Simulation summary

Calculations on cubic YAg(111) covered by cubic Ni(111) with r2SCAN+rVV10 yield a W_sep of 2.96 J m-2, a minimum interfacial distance of 2.55 Å and a contact potential difference V_CPD of 1.38 eV. Calculations on a Ga0.75In0.25P/Ga0.125Al0.875As heterostructure on a (001) GaAs substrate with HSE06 + spin-orbit coupling yield a conduction band offset Ec(Al0.875Ga0.125As) − Ec(In0.25Ga0.75P) of -0.0641 eV, a valence band offset Ev(In0.25Ga0.75P) − Ev(Al0.875Ga0.125As) of 0.110 eV, a theoretical energy gap of Ga0.75In0.25P of 1.92 eV and a theoretical energy gap of Ga0.125Al0.875As of 1.96 eV. Calculations on cubic CdS(110) covered by cubic YNi2(110) with r2SCAN+rVV10 (remark: this method failed a lab check: work of separation) yield a W_sep of 2.16 J m-2. Calculations on hexagonal Ru(0001) covered by cubic VTc(111) with r2SCAN+rVV10 yield a W_sep of 5.07 J m-2, a minimum interfacial distance of 2.28 Å and a contact potential difference V_CPD of -1.17 eV.